DFT results

Compound & Space group & System & Theory & Remark & net spin magnetization integrated over the cell [Bohr magnetons] & Maximum atom-resolved spin moment [Bohr magnetons] \\
\hline
Li4SrSe2I2 & P4/mmm, tetragonal & substitutional Te on the I site (TeI) (4-fold site), 1 in 8 & PBE+D3(BJ) & - & 1 & 0.686 \\
rhombohedral GaF3 & - & neutral Ga vacancy (VGa), 32-atom cell & LDA & - & 3 & 0.365 \\
ordered CsMgBr1.5I1.5 & Pm, monoclinic & substitutional Te on the I site (TeI) (site 1 of 3), 16.7% Te & r²SCAN+D4 & doubtful & 0.333 & 0.160 \\
ordered Al1.5Ga0.5O3 & Cm, monoclinic & substitutional Zn on the Ga site (ZnGa), 1 in 4 & r²SCAN & - & 1 & 0.113 \\
LiC & Immm & N substituting for C, 1 in 16 & SCAN & - & 0.926 & 0.088 \\
alpha-quartz GeO2 & P3121 & N substituting for O, 16.7% N & PBE+D3(BJ) & - & 1 & 0.612 \\
ordered Al0.75In0.25Sb & P-43m, cubic & neutral In vacancy (VIn), 32-atom cell & PBEsol0 & - & 3 & 0.229 \\
YSc2InN4 & I-4m2, tetragonal & neutral Sc vacancy (VSc) (site 1 of 2), under +2.25% of biaxial strain in the (001) plane, 32-atom cell & GGA-PBEsol & doubtful: the moment doesn't fit the electron count, so bands are partly filled on this k-mesh & 0.800 & 0.080 \\
Ba2MnO3 & C2/c, monoclinic & substitutional Ga on the Mn site (GaMn), 1 in 4 & r²SCAN+rVV10 & not the ground state & 14 & 3.787 \\
MnIn2O4 & I41/amd, tetragonal & substitutional F on the O site (FO), 1 in 16 & r²SCAN+rVV10 & doubtful & 0.038 & 4.097 \\
GaAlO3 & R32, rhombohedral & neutral Al vacancy (VAl), 40-atom cell & PBEsol+D3(BJ) & - & 3 & 0.365 \\
CuPt-ordered In0.5Al0.5P & R3m, rhombohedral & substitutional Pb on the In site (PbIn), 1 in 7 & PBE+D3 & - & 0.924 & 0.203 \\